We ran r2SCAN on a neutral Zr vacancy in Zr2CoNi9 (P4/mmm) (48-atom cell, from the pure elements) and found that its formation enthalpy is 3.62 eV.

We ran HSE06 on neutral Sn on the Ga site (site 1 of 2) in tetragonal ZnGa₂SnN₄ (I-4) (40-atom simulation cell, with respect to the elemental phases) (remark: doubtful: it includes the strain energy of another functional's geometry) and found that its formation enthalpy is 2.83 eV.